At the HSE06-D3(BJ)//r2SCAN+rVV10 level, the reaction Si3H8(g) → Si2H5* + SiH3* (dissociative adsorption; the two halves go to facing atoms of two dimer rows) at whichever two nearby dimer atoms give the lowest path (bare Si and bare Si) on clean Si(001)-2×1 (2.36 nm² cell) (remark: r2SCAN+rVV10 missed its lab check on barriers; a lower path may exist; a state with two lone dangling bonds may have a lower, spin-polarized form; its electronic state is in doubt) shows an E<sub>a</sub> (relative to the adsorbed state) of 1.30 eV, an E<sub>TS</sub> − E(separated reactants) of 0.25 eV, a reverse barrier of 2.88 eV and an overall energy barrier (largest rise from any state to a later one) of 1.30 eV.

According to HSE06-D3(BJ)//r2SCAN+rVV10, the reaction O-Hf(MeCp)2(OMe)* + H2O → O-Hf(MeCp)(OH)(OMe)* + MeCpH (co-reactant's ligand exchange; following O-H* + Hf(MeCp)2Me(OMe) → O-Hf(MeCp)2(OMe)* + CH4; the grafted Hf is bonded to one O of the surface) on alpha-cristobalite SiO<sub>2</sub> (101) surface, single silanol coverage 4.9 /nm² (surface cell area 1.63 nm²) (remark: r2SCAN+rVV10 missed its lab check on barriers; a higher saddle may lie on the way) has an E<sub>a</sub> (relative to the adsorbed state) of 1.31 eV, an E<sub>TS</sub> − E(separated reactants) of 0.56 eV, an activation energy of the reverse reaction starting from the adsorbed products of 0.93 eV and an overall activation energy, largest rise from any state to a later one, with desorption included of 1.31 eV.